DFT results

compound, system, method, remark, initial-state contribution to the O 1s binding energy shift from the average over O atoms in the defect-free film [eV], "O 1s binding energy shift without final-state effects, relative to the same atom in the absence of the defect [eV]"
"In-Ga-Zn oxide (amorphous, 1:4:1 metal atomic ratio)", "O atom (bonded to 1 In and 3 Ga; to 1 In and 2 Ga without the defect; 2.70 Å from the defect) at an O vacancy (charge +2; the missing O was bonded to 1 In and 2 Ga; nearest metals Ga at 2.1 Å, Ga at 2.3 Å, Ga at 2.5 Å, In at 2.9 Å and Ga at 2.9 Å)", r2SCAN, "not checked against measurements; a learned potential made the glass; without the cell's charged background, about 0.2 eV higher per unit of positive charge; with the core hole its sign may differ", -0.04, 0.32